According to r2SCAN, against HSE06's band edges, As at the Ge position in monoclinic GeO₅Sn₃ (#4) has a donor level below the CBM of 1.52 eV, an acceptor level above the VBM of 0.81 eV and a distance of the deepest charge transition level from the closer band edge of 0.81 eV.

At the r2SCAN level, monoclinic Li₂N₅Ta₃ (#12) shows an elongation of the equilibrium crystal shape of 1.06, a Wulff shape flatness of 1.01, an area fraction of the dominant facet family in the Wulff shape of 22 %, a weighted surface energy γ̄ (Wulff shape) of 1.308 J m-2, a formation energy of a 5-nanometer particle of -1.186 eV per atom and an equilibrium crystal shape (ECS) sphericity Ψ of 0.87.

According to optB86b-vdW, rhombohedral FNTh (#166) has a cell volume per atom of 16 A^3/atom.

According to r2SCAN, Ca2CuO2Cl2 (I4/mmm) (face: (0 0 1)) has a weighted surface energy γ̄ (Wulff shape) of 0.25 J m-2, an area fraction of the dominant facet family in the Wulff shape of 78 %, a Wulff shape flatness of 7.24, an elongation of the equilibrium crystal shape of 1, an equilibrium crystal shape (ECS) sphericity Ψ of 0.53 and a formation energy of a 5-nanometer particle of -2.281 eV per atom.

According to r2SCANh, orthorhombic Br₄Na₂Zn (#62) has a theoretical Eg (direct) of 5.18 eV, a volumetric mass density of 3.44 g/cm³ and a formation energy ΔEcp relative to the most competing phases of -10 meV atom⁻¹.

At the r2SCAN level, a neutral O vacancy defect in tetragonal GeO₆TeZn (#102) (O-rich) shows a formation energy E_f of 2.3 eV.

At the r2SCAN+rVV10 level, orthorhombic Bi₂In₃S₇ (#36) shows a volumetric mass density of 5.57 g/cm³, a formation energy ΔEcp relative to the most competing phases of 124 meV atom⁻¹, an atomisation energy per atom of 3.39 eV per atom and a N(EF) of 0.31 per eV per atom.

According to HSE06, monoclinic Bi₄O₁₈SbSi₅ (#6) has a formation energy of -2.1 eV per atom.

At the r2SCAN level, monoclinic AgGe₂SbTe₄ (#6) shows a theoretical band gap of 0.0 eV.

According to r2SCANh, alpha-NaFeO2-type SrHfN2 (R-3m) has a theoretical Eg (direct) of 1.83 eV, a volumetric mass density of 8.59 g/cm³ and a formation energy ΔEcp relative to the most competing phases of 14 meV atom⁻¹.

According to HSE06, monoclinic FeLi₈Mg₇O₁₆Rb₈ (#8) has a theoretical band gap of 2.7 eV.

According to r2SCAN, tetragonal ordered CaSe₀.₂S₀.₈ (#139) has a rigidity modulus of 42 GPa and an elastic modulus of 101 GPa.

At the r2SCAN level, a monoclinic CuHf₂Si₂(311) slab (#12) shows a specific surface energy of 2.0 J m-2.

According to HSE06, on the structure from r2SCAN+U, CaMn(CO3)2 (R-3) has a high-frequency dielectric constant (HSE06) of 2.78.

According to HSE06, Sr3AlSbO7 (I4mm) has a theoretical Eg (direct) of 3.45 eV.

At the PBEsol level, a tetragonal InSb₂Se(110) slab (#123) shows a specific surface energy of 0.3 J m-2.

According to r2SCAN+rVV10, Cu6ZnGe (P-6m2) has an elongation of the equilibrium crystal shape of 1.07, a Wulff shape flatness of 1, an area fraction of the dominant facet family in the Wulff shape of 40 %, a weighted surface energy γ̄ (Wulff shape) of 1.546 J m-2, a formation energy of a 5-nanometer particle of 0.111 eV per atom and an equilibrium crystal shape (ECS) sphericity Ψ of 0.94.

At the r2SCAN level, cubic Ca₃Ga₂Pd₆ (#229) shows a bulk modulus B0 of 87 GPa.

According to r2SCAN, an isolated Ge solute atom in cubic GeNi₇Si₁₆ (#225) (remark: with the Ge on Si) has a dopant solution energy of 0.44 eV, a dopant solution enthalpy ΔH_sol at the solid solubility limit of 0.44 eV, a volume change per dopant atom of 3.5 Å3 and a solute-vacancy binding energy of 0.15 eV.

At the r2SCAN+rVV10 level, monoclinic GaSiY₂ (#11) shows a bulk modulus B0 of 84 GPa.

At the r2SCAN+rVV10 level, Lu2Pt (Pnma) shows a bulk modulus B0 of 90 GPa.

At the HSE06 level, orthorhombic AsCdP (#33) shows a cell volume per atom of 25 A^3/atom.

At the r2SCAN+rVV10 level, orthorhombic Ce₂Ni₂Zn (#71) shows a magnetic moment of 0.0 μB/atom.

At the HSE06+D3 level, trigonal Br₃I₄Ta₃Te (#156) shows a formation energy of -0.7 eV per atom.